[scalar-relativistic Hartree-Fock] isolated Ti⁰–Lu⁰ atom pair, lowest-energy state found, zero impact parameter, as a function of c.m. collision energy (remark: not checked against measurements): distance of closest approach r0 at E = 3000 eV = 0.4387 Å
[rev-vdW-DF2//r²SCAN+rVV10] clean Ru(0001), tricarbonyl(trimethylenemethane)ruthenium adsorbed on a full inhibitor layer of isopropanol (bound by iPrOH → C3H7O* + ½ H2; 3.8 per nm²), slab cell with a surface area of 1.57 nm² (remark: not checked against measurements; it binds more strongly between the inhibitors): ΔE_ads for the molecularly adsorbed state (negative = stable) = -0.36 eV
[rev-vdW-DF2] CHC(C)O(ads) on O-precovered Rh(211) with an O areal density of 16.9 × 10^14 cm⁻², lateral cell area: 1.07 nm² (remark: the surface itself rearranges; the layer rearranges into a higher form than its reference, and a lower one may exist; an adsorbed state may be short-lived; the layer has a lower arrangement that the search missed; may include a further rebuilding of the surface; the layer is metastable): net Bader charge of the adsorbate = -0.54 e, ΔΦ_ads = -0.19 eV, highest harmonic vibrational frequency of the adsorbate = 3000 1/cm
[LAK on r²SCAN geometries] amorphous In-Ga-Zn oxide (In:Ga:Zn = 1:1:4), O atom (neighbours Ga at 1.83 Å (which has 3 O), Zn at 1.90 Å (4 O), Zn at 2.02 Å (5 O); 2.44 Å from the defect) at an O vacancy holding one H (charge -1; as H on metal; the missing O was bonded to 2 Ga and 1 Zn; nearest metals Ga at 1.8 Å, Zn at 1.9 Å, Ga at 2.7 Å, Ga at 3.1 Å and Ga at 3.4 Å) (remark: such values missed their lab check; a learned potential made the glass; it may ionize in a larger cell; metals trap two of the electrons, and in HSE06 such forms are almost never as stable as charge +1; the sign means little, as η is near 1): ¹⁷O quadrupolar coupling constant C_Q = 2.56 MHz, electric-field-gradient (EFG) asymmetry η = 0.96